Computed values

LDA+U run on MgCu2SnTeSe3 in Cm finished: theoretical lowest direct bandgap = 0.231 eV
r²SCAN+SOC run on Sr2Ca in R-3m finished: density of states within about 0.2 eV of the Fermi energy = 1.348 states/eV per atom, ⟨vF⟩ = 3.163 10⁵ m/s
HSE06 run on Ca4Cu3AuGa2 in Cm, (001) in-plane biaxial strain of +1% finished: density of states within about 0.2 eV of the Fermi energy = 0.353 states/eV per atom, strain energy Es = 1.494 meV per atom, direction-averaged in-plane stress σip (positive for tension) = 1.065 GPa
LDA run on Zr2TiVN4 in P3m1, on the lattice of Zr2TiNbN4 finished: density of states within about 0.2 eV of the Fermi energy = 0.558 states/eV per atom
SG4 run on ZrTaSi in I4/mmm finished: formation energy per atom = -0.8 eV/atom
PBEsol run on Ba2SSe in R-3m, uniaxially strained by -0.8% along [0001] finished: cell volume per atom = 33 Å³ per atom
r2SCAN run on CaAl2Te4 in I422 finished: hole effective mass (harmonic mean over directions) = 0.511 m0
TM run on NaTi2BiO6 in R3 finished: cell volume per atom = 12 Å³ per atom